{"compound": "ordered Cd0.25Zn0.75S0.5Se0.5", "space_group": "Cmm2, No. 35", "method": "DFT (PBEsol)", "volume [Å^3/atom]": 22.1}